Simulation summary

According to r2SCAN+rVV10, B1 SrO with 2 substitutional Be on the Sr sublattice per 16-formula-unit supercell (one special quasirandom structure relaxed to zero stress, space group P-1, pseudocubic a ≤ b ≤ c) (remark: this method missed its lab check) has a soft-mode frequency ω_s in the a direction of 215 cm-1, a b-axis soft-mode frequency of 182 cm-1, a soft-mode frequency along the c axis of 217 cm-1, a proportion of the ionic dielectric response along a arising from the soft phonon of 0.11, a soft-mode fraction of the ionic dielectric constant along b of 0.14 and a Δε_soft/ε_ion along c of 0.29.
At the r2SCAN level, Y segregated to the coincidence interface between Mo(001) and TiN(001) (0.79 nm² of interface per solute atom, surface cell ratio 8:9, relative rotation 45°, residual TiN strain -0.7% / -0.7%) (remark: not checked against measurements; an idealized interface, with no sites tried inside the TiN; may not be fully relaxed) shows a ΔE_seg (free surface) for a solute moving from a bulk Mo substitutional site onto the Mo fracture surface, negative if bound of -3.74 eV.
According to LAK on r2SCAN geometries, an In atom (with a share of the trapped electrons; neighbours O at 2.08, 2.21, 2.22 and 2.32 Å; nearest metal Zn at 2.71 Å; 2.45 Å from the defect) at an O vacancy holding one H (charge -1; as H on metal; the missing O was bonded to 2 In and 1 Ga; nearest metals Ga at 2.0 Å, In at 2.4 Å, In at 2.4 Å, Zn at 3.1 Å and Ga at 3.1 Å) in amorphous InGaZnO_x (In/Ga/Zn molar ratio 2/1/3) (remark: such values missed their lab check, which had only other elements; a learned potential made the glass; it may ionize in a larger cell; metals trap two of the electrons, and in HSE06 such forms are almost never as stable as charge +1; includes a lasting rearrangement of the glass) has a nuclear quadrupole interaction constant C_Q(¹¹⁵In) of -167 MHz and an electric field gradient asymmetry parameter of 0.64.
According to r2SCAN, yttrium at the coincidence-lattice interface of copper (111) with the nitrogen-terminated (111) face of TiN (0.66 nm² of interface per solute atom, surface cell ratio 4:3, relative rotation 30°, residual TiN strain -2.4% / -2.4%) (remark: not checked against measurements; an idealized interface, with no sites tried inside the TiN; may depend strongly on the coverage; the two sides sheared, so it depends on the coverage) has a segregation energy at the preferred site with respect to the substitutional position in bulk Cu (negative = exothermic) of -2.36 eV.
According to r2SCAN+rVV10, one H2 molecule in a-Hf₂Si₂O₅N₂ (at one cell's bottleneck, in a ring of 3 Hf, 2 Si, 2 N and 3 O atoms, centred 1.61 Å from the nearest atom of the undisturbed glass, closest contact H to O 1.75 Å, at the transition state) (remark: a learned potential made the glass) has a net molecular charge (Bader) of -0.03 e, a molecular bond length of 0.759 angstrom, a largest single-atom displacement of the glass network of 0.71 angstrom and a glass strain energy of 0.59 eV.
According to HSE06 on r2SCAN geometries, a Zn atom (bonded to 4 O; 3.71 Å from the defect) at an O vacancy (charge 0; the missing O was bonded to 2 Ga and 1 Zn; nearest metals Ga at 1.7 Å, Zn at 1.9 Å, Ga at 2.9 Å, Ga at 3.0 Å and Ga at 3.6 Å) in amorphous Ga-Zn oxide (Ga:Zn = 1:1) (remark: such values missed their lab check; a learned potential made the glass; includes a lasting rearrangement of the glass) has a ⁶⁷Zn C_Q of 21.3 MHz.
At the DD-PBE0 on HSE06 geometries level, a substitutional Sc impurity at the Zr site adjacent to a substitutional Ta impurity at the Zr site (ScZr–TaZr) in monoclinic O₂Zr (P2₁/c) (charge +1, spin 1/2, about C1 symmetry, nucleus: Zr with 7 O at 2.06 to 2.23 Å, 2.2 Å from the atom with the most spin) (remark: the isotropic part is numerically unsure by about 3 MHz; the isotropic part lacks core polarization) shows a ⁹¹Zr isotropic hyperfine coupling constant of 9.78 MHz.
At the r2SCAN+rVV10 level, a short-circuited CoSi₂(001)/Hf₀.₅Zr₀.₅O₂(001)/CoSi₂(001) capacitor with a ferroelectric Pca2_1 film and Si-terminated electrodes (8 cation planes thick, ordered alloy, fluorite-type CoSi2 strained to fit the film, abrupt single-domain model, polarization counted from cubic fluorite, with 1/2 F added for each outermost cation at its top interface) (remark: not checked against measurements; the electrode is strained by up to 5.1%; an electrode reconstructed; such voltages were far off in lab checks, mostly with the wrong sign) shows a built-in bias from the top-minus-bottom electron barrier difference at zero electric displacement of -0.01 V.
According to r2SCAN, diffusion of the pair of substitutional Co and a vacancy on Al sites in bulk Al3Sc (remark: this method missed its lab check) has a migration energy of 1.40 eV.
According to RPBE//r2SCAN+rVV10, the ligand transfer F* + TiCl4 → Cl* + TiFCl3, which hands Cl to the added Al atom (originally bonded to 5 F; already with 2 Cl in place of as many F) on α-AlF3(01-12) with one added AlF3 unit (1.92 nm² cell) (remark: not checked against measurements; other bonds change too) has a reaction energy from the separated reactants to the adsorbed products, before desorption of 0.15 eV.
According to RPBE, S_1 on Ag(100) (remark: the same calculation in r2SCAN+rVV10 missed its lab check on barriers) has a lowest hopping diffusion barrier of 0.708 eV.
At the HSE06 level, an O atom (bonded to 1 Zn at 1.95 Å and 2 In at 2.05 to 2.19 Å; 2.8 Å from the defect's centre; 6.5 Å into the amorphous In3GaZn2O8 from the other interface) at Al on In's site with added H (charge +1; 6.9 Å into the amorphous In3GaZn2O8 from the interface) in a stack of amorphous Al₂O₃ on an amorphous In₃GaZn₂O₈ substrate (remark: one small model of the interface) shows an IAO partial charge on O in the ground state of -0.97 e.
According to DD-RSH-CAM, a substitutional Ir impurity at the Ga site (IrGa) in AlGaSb₂ (P-4m2) (ordered alloy) has a shortest Ir–Sb bond length, q = +1 of 2.54 angstrom, a displacement of Ir from the lattice site in charge state +1 of 0.04 angstrom, a shortest Ir–Sb bond length, q = 0 of 2.53 angstrom, a displacement of Ir from the lattice site in charge state 0 of 0.25 angstrom, a shortest Ir–Sb bond length, q = -1 of 2.53 angstrom and a displacement of Ir from the lattice site in charge state -1 of 0.19 angstrom.
At the HSE06 level, a substitutional Zn impurity at the Al site (ZnAl) in rhombohedral AlLaO₃ (lowest-energy structure taken separately for each charge) (remark: rough, as the host's stress is far from linear; not checked against measurements) shows a minimum principal component of the elastic dipole tensor, charge state -1, Fermi level at the valence band maximum (positive for expansion) of 10.9 eV, a middle of the three eigenvalues of the elastic dipole P, charge state q = -1, Fermi level pinned at the VBM, P > 0 for expansion of 12.7 eV and a largest eigenvalue of the defect force-dipole tensor at charge -1, with the Fermi level at the valence band edge (positive when the defect expands the lattice) of 12.7 eV.
At the optB88-vdW//rev-vdW-DF2 level, O adatom on Al/Co-terminated CoAl(110) pre-dosed with CO at 6.6 nm⁻² (lateral cell area: 0.91 nm²) (remark: the same calculation in rev-vdW-DF2 missed its lab check on clean surfaces) shows an E_f (vs. H₂O(g), H₂(g)) of -1.22 eV and an E_ads − E_ads(clean surface), positive if weaker of -0.30 eV.
According to r2SCAN ΔSCF on r2SCAN+rVV10 geometries, a C atom (bonded to 3 H and N; one of 2 alike) of intact adsorbed SiMe3(NMe2) on bare InP(110) (coverage 0.68 per nm²) (remark: its lab check passed, but had no case like this) has a BE(C 1s) relative to E_vac of the surface prior to adsorption (single-line experimental calibration) of 290.56 eV.
According to r2SCAN, a-In-Sn-O (In:Sn = 5:1) containing an H_i defect (q = -1, d(H–In) = 1.79, 2.33, 2.36 Å, shortest d(H–O) = 2.46 Å) (remark: a learned potential made the glass; this method's wavenumbers just missed their lab check) has a frequency of the highest harmonic H mode of 1582 cm-1 and a Bader charge of H of -0.44 e.
At the r2SCAN+rVV10 level, the band of the skeletal bend at CH bonded to two C and Ru (2 modes per cell) at the reacting site before the step O-Ru(C5H5)(CO)2* + H2O → O-Ru(OH)(CO)2* + CpH (earlier: RuCpEt(CO)2 binds at O-H and loses Et as C2H6) on hydroxylated α-cristobalite SiO₂(101) (single silanols, 4.9 OH/nm²) (A_cell = 1.6 nm²) (remark: not checked against measurements) shows an infrared intensity per cell for polarization perpendicular to the surface of 8.4 km/mol.
At the PBEsol level, Sn substituting for Ni at the Σ9 (221)[1-10] symmetric tilt grain boundary in CsCl-type NiAl (one impurity atom per 0.74 nm²) (remark: not checked against measurements; the cut leaves faces that lie above the crystal's plain ones) shows a solute-induced change in the work of separation per solute atom in the Rice-Wang model, lowest-energy site on either fracture surface (negative = embrittling) of -2.80 eV.
According to r2SCAN+rVV10, the reaction Ti(acnac)* + Hacnac(g) → Ti(acnac)2* + H* (on O) (acnac = 4-iminopent-2-en-2-olate) at a top Ti atom (originally bonded to 5 O) on bare anatase TiO₂ (101) slab (A = 1.55 nm² per surface cell) (remark: not checked against measurements; a state may be metastable; crowded by its periodic images; the last uptake includes an O atom's return to its site) has a reaction energy ΔE for taking up the ligand of -0.34 eV.
At the r2SCAN level, a substitutional C impurity at the O site adjacent to a substitutional Si impurity at the Al site (CO–SiAl) in corundum (Al₂O₃) (charge +1, C1 symmetry, atom: the defect's Si, with 5 O and 1 C as neighbours) shows an Einstein frequency along the stiffest axis (all other atoms fixed) of 632 cm-1, a middle principal Einstein frequency of the atom with the rest of the lattice held fixed of 472 cm-1 and a single-atom vibrational frequency in the softest direction with all other atoms frozen of 441 cm-1.
At the r2SCAN level, planar-constrained hexagonal h-ZnO doped with Hf on 4.17% of cation sites and charge-balanced by 4.17% cation vacancies (fully relaxed, single Zn₄₄Hf₂O₄₈ SQS) (remark: not checked against measurements) shows a cell length a of 3.431 angstrom and a c of 4.477 angstrom.
According to r2SCAN on r2SCAN+rVV10 geometries, a C atom (in C6H18N3Zr; bonded to 3 H and N; one of 6 alike) of the adsorbed product of the step O-H* + Zr(NMe2)4 → O-Zr(NMe2)3* + HNMe2 on hydroxylated wurtzite ZnO(10-10), with 3.0 terminal OH, 3.0 bridging OH and 3.0 H2O per nm² (coverage 0.75 per nm²) (remark: the product may have lower forms) has a ground-state partial charge on C from Bader analysis of 0.43 e, a QTAIM charge of C in the presence of the core hole, including the hole's charge of -0.76 e, a ΔN_Bader of the adsorbate (core-hole state minus ground state, overestimates charge transfer) of 0.08 and a peak-to-peak variation of the initial-state carbon 1s shift among like atoms of 0.45 eV.
At the RPBE on r2SCAN geometries level, Fe migration by the vacancy mechanism in MoP (P-6m2) (on P's site, paired with a vacancy of P) (remark: not checked against measurements; an upper bound; activation energies built on it missed their lab check) shows a barrier to migration parallel to the (001) plane of 1.71 eV, an upper bound on the 3D migration barrier of 3.23 eV and an E_saddle,max (solute hops) − E_min (solute–vacancy pair) of 0.66 eV.